{"compound": "model ruthenium native oxide, disordered RuO2 on Ru(0001), OH density 3.8 per nm²", "system": "reaction O-H* + MoO2Br2 → O-MoO2Br* + HBr, in-plane cell area 1.57 nm²", "method": "r2SCAN+rVV10", "remark": "one patch of a glass that a learned potential made", "H–Br separation at the saddle point for the bond that forms [Å]": 1.50, "Mo–O separation at the saddle point for the bond that forms [Å]": 2.42, "dTS(O–H) of the bond cleaved in the reaction [Å]": 1.60, "lower limit of the transition-state imaginary frequency [cm^-1]": 133, "ΔE_ZPE of the transition state with respect to the isolated reactants [eV]": -0.12}